monoclinic ScHf5N5 (C2/m), dilute solid solution of zinc by DFT (LDA) → solution energy of Zn on the Hf site 2.94 eV, solution energy of Zn on the Hf site at saturation 3.49 eV, volume change per Zn atom substituting for Hf -2.6 Å³